First-principles data

When gaseous SbCl2(NEtMe) (name: dichloro(ethylmethylamido)antimony) is calculated with r2SCAN-D4//ωB97X-D3(BJ) (remark: not checked against measurements; the ion is at best metastable), the adiabatic ionization energy is 7.78 eV.

When As on N's site at the threading mixed (a+c) dislocation in AlN in P63mc (Burgers vector 1/3⟨11-23⟩, line along [0001], glide plane (1-100), lowest core structure found, one defect per 10.0 Å of line) is calculated with HSE06 on r2SCAN geometries (remark: the same calculation in r2SCAN missed its lab check in Si; the core shifts or is rebuilt, so it depends on the defects' spacing; may not be converged with the cell's size), the binding energy to the dislocation (positive if they attract, charge 0) is 3.56 eV, the binding energy to the dislocation (positive if they attract, charge +2) is 7.04 eV and the binding energy to the dislocation (positive if they attract, charge +1) is 4.95 eV.

When an Ar interstitial (Ar_{i}) in Al7BN8 in #8 (ordered alloy, elemental reference states for all atomic chemical potentials) is calculated with r2SCAN with HSE06 band edges (remark: a lower state may be missing; not checked against measurements), the formation energy with Fermi level in mid gap is 8.09 eV and the most stable charge with Fermi level in mid gap is 0.00 e.

When the ligand transfer F* + BCl3 → Cl* + BFCl2, which hands Cl to a top Al atom (originally bonded to 6 F) on alpha-AlF3 (01-12), 6-fold coordinated site (1.92 nm^2 surface supercell) is calculated with HSE06-D3(BJ)//r2SCAN+rVV10 (remark: r2SCAN+rVV10 missed its lab check on barriers; a lower path may exist), the activation barrier (from the adsorbed state) is 0.81 eV, the transition-state energy (relative to the separated reactants) is -0.16 eV and the reverse barrier (from an intermediate) is 0.68 eV.

We ran HSE06 on r2SCAN+rVV10 geometries on Ti-substituted Pca2₁ HfO2, 12.5% of cation sites ((001) film, +2% biaxial strain, Hf28Ti4O64 SQS cell, homogeneous polarization switching via Pbcm with O crossing the cation planes) (remark: not checked against measurements) and found that its switching barrier is 197.9 meV per formula unit.

When an O atom (neighbours Ga at 1.89 Å (which has 4 O), In at 2.06 Å (4 O), In at 2.22 Å (6 O)) in underdense amorphous InGaZnO4 of density 5.24 g/cm³ (defect-free, melt-quenched sample 1, broadened by 1 eV, energy scale aligned to the experimental peak of ZnO) is calculated with r2SCAN with a full core hole (remark: such values missed their lab check; a learned potential made the glass), the onset of the O K-edge absorption (where the cross-section reaches 0.25 Mb) is 531.22 eV, the centroid of the O K-edge absorption (over 528 to 548 eV) is 538.43 eV, the peak energy of the O K-edge absorption (1st of 3 peaks) is 533.6 eV, the peak energy of the O K-edge absorption (2nd of 3 peaks) is 538.1 eV and the peak energy of the O K-edge absorption (3rd of 3 peaks) is 540.8 eV.

When the A step (close-packed, with a square microfacet) on the Ti-ended (111) surface of TiN in Fm-3m (unreconstructed, one layer high, from the vicinal (223) surface with terraces 12.0 Å wide, lowest-energy edge termination in PBEsol at midway chemical potentials, whose least coordinated atom is N with 3 neighbours, with 1.3 more N atoms per period than the crystal and its terraces would have) is calculated with LDA on rescaled PBEsol geometries (remark: such dipoles came out smaller than the few measured ones), the step dipole moment per period (positive if it lowers the work function) is 0.289 D.

We ran DD-r2SCAN on a La dopant on a Hf site (La_{Hf}) in o-HfO2 in #29 (total magnetization (μB): 1 for q = 0, 0 for q = -1) (remark: the same atoms are lower as another defect; from an extrapolated curve; such barriers missed their lab check, and real ones can be far lower) and found that its classical capture barrier from the configuration-coordinate curves (electron capture at charge 0) is 2.07 eV, its classical capture barrier from the configuration-coordinate curves (hole capture at charge -1) is 0.00 eV and its Marcus capture barrier (hole capture at charge -1) is 0.01 eV.

When an Co atom inserted into amorphous Ge2As3Se5 (lowest-energy site per supercell, averaged over supercells) is calculated with r2SCAN+rVV10 on r2SCAN geometries (remark: not checked against measurements; a learned potential made the glass; the guest binds to a flaw of the glass in some cells), the transition level above valence band (+2/+1) is 0.00 eV, the transition level above valence band (+1/0) is 0.66 eV and the transition level above valence band (0/-1) is 0.76 eV.

We ran ωB97X-D3(BJ) on the reactant complex of the gas-phase ligand exchange Rh(EtCp)(CO)2 + AlCl3 → RhCl(CO)2 + Al(EtCp)Cl2 (S = 0) and found that its entropy at 298 K and 1 bar relative to the separated reactants is -187.4 J/(mol K), its Rh-Al distance (additional bond between the two reactants) is 2.52 Å, its Rh-Al Mayer bond order (additional bond between the two reactants) is 0.42 and its total Hirshfeld charge on the first reactant's atoms is 0.48 e.

When an ordered monolayer of the carboxylic acid C13H26O2 (R-COOH → RCOO* + ½ H2, R = dodecyl) on bare TiC(100) surface is calculated with BEEF-vdW on rev-vdW-DF2 geometries (remark: this kind of calculation missed its lab check), the packing density with the lowest energy per molecule (out of 3.57, 4.29 and 5.36) is 4.29 molecules/nm².

When the aqueous conversion of [Sn(C3H2O4)(OH)]⁻ (distorted trigonal pyramidal, singlet, ligand bound by 2 carboxyl O) to [Sn(C3H2O4)(OH)(H2O)]⁻ (trigonal pyramidal, singlet, ligand bound by 1 carboxyl O) (balanced by liquid water; ligand, in any protonation state: malonate) is calculated with LC-ωPBE-D3(BJ)/SMD//B3LYP-D4 with no outer waters (remark: not checked against measurements), the standard Gibbs energy change at 25 °C is 32.0 kJ/mol.

When a Zn atom (bonded to 4 O; 3.79 Å from the defect) at an O vacancy (charge +2; the missing O was bonded to 2 Ga and 1 Zn; nearest metals Ga at 1.9 Å, Ga at 2.0 Å, Zn at 2.0 Å, Zn at 3.2 Å and Ga at 3.3 Å) in gallium zinc oxide (amorphous, 2 Ga per 1 Zn) is calculated with HSE06 on r2SCAN geometries (remark: such values missed their lab check; a learned potential made the glass; includes a lasting rearrangement of the glass), the quadrupole coupling C_Q of ⁶⁷Zn is -18.3 MHz.

When the [Y(C6H4O7)(H2O)5]⁻ anion in water (dodecahedral, singlet, ligand bound by 1 alcohol O and 2 carboxyl O; ligand, in any protonation state: citrate) is calculated with B3LYP-D4/C-PCM with no outer waters, the highest harmonic wavenumber is 3839 cm-1.

When the electron-impact fragmentation of Cr(C6H6)(CO)3 gas into the anion Cr(CO)3⁻ and the cation C6H6⁺ is calculated with PBE0-D3(BJ)//ωB97X-D3(BJ) (remark: not checked against measurements; the double hybrid and the other functionals disagree; a ground state's spin is unsure), the thermochemical threshold energy at 0 K is 10.34 eV.

When the vapor-phase oxidative addition (OA) step Pt(CH3)2(CO) + HBr → PtH(CH3)2Br(CO) is calculated with transition-state theory with Eckart tunneling on PBE0-D3(BJ)//ωB97X-D3(BJ) (remark: the same calculation in ωB97M-V missed its lab check on rates; part of the path wasn't followed, so the barrier may be higher; overstated, as the saddle lies below the reactants; may be far slower at low pressure), the log10 of the rate constant in cm³ molecule⁻¹ s⁻¹ (100 °C, high-pressure limit) is -9.6, the log10 of the rate constant in cm³ molecule⁻¹ s⁻¹ (200 °C, high-pressure limit) is -9.8, the log10 of the rate constant in cm³ molecule⁻¹ s⁻¹ (300 °C, high-pressure limit) is -10.1 and the log10 of the rate constant in cm³ molecule⁻¹ s⁻¹ (400 °C, high-pressure limit) is -10.5.

When I loss from SiH2I2* to form SiH2I* and I* on the Si-terminated (111) facet of C54-type TiSi2 already bearing 15.4 F adatoms per nm² (cell cross-section 1.36 nm^2) is calculated with RPBE//rev-vdW-DF2 (remark: the layer has a lower arrangement that the search missed; the surface itself rearranges; counts from the reactant's rearranged layer; the top may be too high, as its layer is in a higher form than the reactant's; may include a further rebuilding of the surface; it binds differently on the clean surface), the energy of the transition state less that on the clean surface, both relative to the gas is 2.64 eV.

When a Ti atom (bonded to 4 N, and to N of the surface) of intact adsorbed Ti(NMe2)4 on bare β-Si3N4(0001) (coverage 0.67 per nm²) is calculated with PBEsol ΔSCF on r2SCAN+rVV10 geometries (remark: not checked against measurements; the surface is metastable, as it has a lower form; at best metastable, as a reacted form is lower; less sure, as electrons probably drifted into a level that the hole pulls down; less sure for a transition metal in a compound), the core-level Ti 2p3/2 binding-energy shift (relative to Ti bonded to 4 N in gaseous Ti(NMe2)4) is 2.03 eV.

When a Sn–vacancy defect pair (Sn_{In}–V_{In}) in bixbyite In2O3 (on In bonded to 6 O at 2.18 Å on average and In bonded to 6 O at 2.19 Å on average, magnetization 1 μB per cell at charge +1 and 0 μB per cell at charge 0) is calculated with DFT-r2SCAN (remark: one charge is never the lowest (negative U); this method missed its lab check), the transition level above valence band (+1/0) is 1.07 eV and the transition level below conduction band (+1/0) is 0.60 eV.

We ran HSE06 ΔSCF on a Zr atom (bonded to 6 O at 2.06 to 2.21 Å and 1 F at 2.07 Å; bonded to the added F; 1.6 Å into the orthorhombic Hf0.5Zr0.5O2 from the interface) at an O vacancy with added F (charge +1; 0.7 Å into the orthorhombic Hf0.5Zr0.5O2 from the interface) in a stack of orthorhombic Hf0.5Zr0.5O2(100)/amorphous SiO2 stack (remark: atoms' shifts narrowly missed their lab check; one small model of the interface; the alloy is an ordered stand-in) and found that its core-level Zr 3d binding-energy shift (relative to the same atom without the defect) is 0.84 eV.

When the reaction SnCl3* + H* → SnCl2* + HCl(g) (elimination from an adsorbed fragment; the group's Cl leaves with the other site's H, and its Sn atom bonds to that site) at two bonded surface atoms (Ge-SnCl3 and Ge-H) on Si(110) slab with the remaining surface sites capped by H atoms (slab area 1.25 nm² per cell) is calculated with RPBE//r2SCAN+rVV10 (remark: not checked against measurements), the reaction energy (to the separated products) is 1.45 eV, the reaction energy (to the adsorbed products, before desorption) is 1.52 eV and the desorption energy of the gaseous product is -0.07 eV.

When the reaction AlH(dmap)* → Al(dmap)* + H* on Al-terminated Ni2Al3(10-11) (dmap: 1-dimethylamino-2-propoxide) is calculated with r2SCAN+rVV10//rev-vdW-DF2 (remark: this method puts whole depositions too far uphill), the reaction energy (each species adsorbed separately) is 0.11 eV.

When a single Cu adatom on monolayer WSe2 under 1.5% of biaxial tension is calculated with r2SCAN+rVV10, the distance to the nearest Se atom (at its lowest site) is 2.36 Å, the height above the clean surface's outermost atom (at its lowest site) is 1.29 Å, the Bader charge (at its lowest site) is 0.23 e and the magnitude of its Hirshfeld spin moment (at its lowest site) is 0.39 μB.

When Si2Cl6* scission to SiCl2SiCl3* + Cl* on Si-terminated NiSi2 (111) precovered by 7.8 Cl nm⁻² (cell cross-section 1.15 nm^2) is calculated with r2SCAN+rVV10//rev-vdW-DF2 (remark: the same calculation in rev-vdW-DF2 missed its lab check on clean surfaces' barriers; the surface itself rearranges; the layer rearranges into a higher form than its reference, and a lower one may exist; the saddle is mainly another motion than the bond's breaking), the activation barrier from the adsorbed reactant is 3.36 eV, the energy of the transition state relative to the gas-phase reactant is 2.97 eV and the energy of the transition state less that on the clean surface, both relative to the gas is 2.68 eV.

When a Ga atom (bonded to 4 O at 1.80 to 1.86 Å) in gallium zinc oxide (amorphous, 1 Ga per 2 Zn) (pristine, quenched model 7) is calculated with r2SCAN with semicore states (remark: such values missed their lab check; a learned potential made the glass), the quadrupole coupling C_Q of ⁷¹Ga is 15.1 MHz.

When a Ni dopant on a B site (Ni_{B}) in BN in #216 (neutral defect with 3 unpaired electrons) is calculated with PBEsol (partly with r2SCAN force constants) + T-matrix (remark: not checked against measurements; leaves out scattering by the defect's spin or reorientation; from a small supercell, whose images affect the defect strongly), the lowest resonant phonon-scattering frequency (sharp or broad, from the scattering phase shifts) is 7.1 THz.

We ran HSE06 on r2SCAN+rVV10 geometries on antipolar Pbca-Hf0.75Zr0.25O2 with 3.12% of the host cations replaced by strontium and 1.56% of the oxygen sites left vacant to compensate (no applied stress, one SQS realization with cell contents Hf23Zr8SrO63) (remark: not checked against measurements) and found that its energy relative to the polar Pca21 phase is -13.5 meV per formula unit.

We ran r2SCAN+rVV10 with HSE06 band edges on a Br dopant on a Sb site (Br_{Sb}) in GaAlSb2 (gallium aluminum antimonide) in #115 (atomically ordered alloy) (remark: a charge may not be stable; such peaks were too low in GaN) and found that its emission peak if radiative (hole capture at charge +1) is 0.45 eV.

We ran r2SCAN+rVV10 + harmonic transition-state theory on rescaled r2SCAN geometries and vibrations on H migration by the interstitial mechanism in TaSi2 in P6222 (no tunneling, in the slowest direction, within the (001) plane) (remark: not checked against measurements) and found that its log10 of the diffusivity in m²/s (100 °C) is -13.0, its log10 of the diffusivity in m²/s (400 °C) is -10.0, its log10 of the diffusivity in m²/s (800 °C) is -8.7, its activation energy of diffusion (Arrhenius slope at 400 °C) is 0.48 eV and its log10 of the diffusion prefactor D0 in m²/s (400 °C) is -6.4.

When the pre-reactive complex for the protonolysis reaction W(CH3)6 + N2H4 → W(NH2NH)(CH3)5 + CH4 in the gas phase (S = 0) is calculated with ωB97X-D3(BJ), the W-C distance (bond that the reaction breaks) is 2.23 Å, the W-C Mayer bond order (bond that the reaction breaks) is 1.04, the H-N distance (bond that the reaction breaks) is 1.01 Å, the H-N Mayer bond order (bond that the reaction breaks) is 0.93, the W-N distance (bond that the reaction forms) is 2.31 Å and the W-N Mayer bond order (bond that the reaction forms) is 0.58.

When a bilayer of GaSe-type GaInSe2 (Se-Ga-In-Se from the bottom) on ZrSe2 in AbC AbbA stacking (bottom-up stacking notation, uppercase anions, strained into a commensurate 1×1 cell) is calculated with rev-vdW-DF2 in Quantum ESPRESSO on VASP's geometries (remark: not checked against measurements; a Janus layer's step is sensitive to this code's pseudopotentials), the electrostatic potential step (vacuum above minus below) is -192.9 mV.

We ran r2SCAN+rVV10 on a wurtzite Al0.67Sc0.33N(0001) film sandwiched between two Mo(110) electrodes under short-circuit boundary conditions (8 cation planes thick, ordered alloy with zigzag chains of the rarer cation, bcc Mo strained to fit the film, abrupt single-domain model, with W in place of the metal of the electrode's first plane at its top interface) (remark: not checked against measurements) and found that its difference between the polarities in the two interfaces' mean electron barrier (polarized up minus down) is 0.07 eV, its energy difference between the polarities (polarized up minus down) is -0.26 J/m² and its voltage on the top electrode that makes both polarities equally stable (to first order) is 0.12 V.